r2SCAN predicts that Mg$_2$PbS$_3$O$_{12}$ (P6$_3$/m) has an enthalpy of formation of -1.99 eV atom⁻¹.
PBE predicts that the neutral Ga$_{B}$ defect (site 4 of 5) in GaB$_5$As$_6$ (Cm) (36-atom cell, from the pure elements) has a formation energy of 0.47 eV.
PBEsol predicts that the ZnSiAsSb(11$\bar{2}$0) surface (R3m) (8.2 Å film) has a valence band maximum below the vacuum level of 4.87 eV.
LAK predicts that the As$_{Si}$ defect in Sn$_3$Ge$_2$Si (P3m1) (1 in 4) (remark: doubtful: it includes the strain energy of another functional's geometry) has a ΔE$_{sub}$ of -0.11 eV.
PBE predicts that the Zr$_{Nb}$ defect in NbTaHfC$_3$ (P3m1) (1 in 4) has a ΔE$_{sub}$ of -0.71 eV.
LDA predicts that PdSe2 (Pa-3) has a length of lattice vector a of 6.092 angstrom, a crystallographic density D$_x$ of 7.766 g/cm^3, an average nearest-neighbor distance of 2.504 angstrom and a shortest nearest-neighbor distance of 2.487 angstrom. Experimentally, PdSe2 (distorted pyrite-type orthorhombic, Pbca) has a density of 6.77 g/cm³.
MACE-MPA-0 (machine-learned potential) predicts that the (100) surface of SrSnP (P4/nmm) (4.3 Å film) has a surface energy of 0.60 J/m².
PBE gives the (100) surface of ZrCuSiAs (P4/nmm) (7.3 Å film) a D(E) averaged from about 0.2 eV below to about 0.2 eV above E$_F$ of 0.518 states/eV per atom.
PBE predicts that the rock salt magnesium selenide(001) surface (Fm$\bar{3}$m) (8.2 Å film) (remark: doubtful: it includes the strain energy of another functional's geometry) has a surface energy of 0.32 J/m².
r2SCAN gives the AlCuAg(010) surface (Imm2) (4.8 Å film) a D(E) averaged from about 0.2 eV below to about 0.2 eV above E$_F$ of 0.366 states/eV per atom.
HSE06 gives the neutral Va$_{S}$ defect (site 4 of 4) in NbW$_2$VS$_8$ (Pmm2) (24-atom cell) a max. atomic spin moment m$_s$ of 0.795 μB.
LDA predicts that the Al$_{Si}$ defect (12-fold site) in titanium disilicide (TiSi$_2$) (C2/c) (1 in 20) has a D(E) averaged from about 0.4 eV below to about 0.4 eV above E$_F$ of 0.277 states/eV per atom.
PET-OMat-S (machine-learned potential) gives the neutral v$_{Ga}$ defect in ordered In$_{0.75}$Ga$_{0.25}$Se$_{0.75}$S$_{0.25}$ (P3m1) (32-atom cell, from the pure elements) (remark: doubtful: it includes the strain energy of another functional's geometry) a formation energy of 1.88 eV.
r2SCAN predicts that the PdHf$_2$(110) surface (I4/mmm) (9.2 Å film) has a D(E) averaged from about 0.2 eV below to about 0.2 eV above E$_F$ of 0.706 states/eV per atom.
PBE predicts that B20 ruthenium monosilicide has an average volume per atom of 13.3 A^3/atom.
PBE predicts that the neutral Ru$_{Ni}$ defect in Al$_2$NiRu (P4/mmm) (32-atom cell) has a D(E) averaged from about 0.4 eV below to about 0.4 eV above E$_F$ of 0.425 states/eV per atom.
r2SCAN gives the ZnMnS$_2$(11$\bar{2}$0) surface (P3m1) (5.8 Å film) (remark: not the ground state) an electron affinity (EA) of 3.89 eV.
r2SCAN gives the (010) surface of In4GaAlN6 (Cm) (15.3 Å film) a valence band maximum below the vacuum level of 5.30 eV.
PBEsol gives the RhMn(110) surface (Pm$\bar{3}$m) (10.6 Å film) a work function Φ of 4.66 eV.
PBE gives half-Heusler MnNiSb (remark: doubtful: the average over energy may be far from the value at the Fermi level itself, and can even change the other way) a spin polarization near the Fermi level of 96.45 %.
r2SCAN gives the TaTiSi$_4$(100) surface (C2/m) (13.6 Å film) a work function Φ of 4.35 eV.
PBE predicts that CoNiGe2Si2 (R-3m) has a D(E) averaged from about 0.2 eV below to about 0.2 eV above E$_F$ of 0.204 states/eV per atom.
LDA gives the wurtzite indium antimonide(10$\bar{1}$0) surface (8.0 Å film) (remark: doubtful: it includes the strain energy of another functional's geometry) a surface energy of 0.43 J/m².
PBEsol predicts that ordered In$_{0.6}$Ga$_{0.4}$P$_{0.2}$As$_{0.8}$ (Cm) has a length of lattice vector a of 7.197 angstrom, a b lattice parameter of 4.158 angstrom and a cell parameter along the c axis of 17.20 angstrom.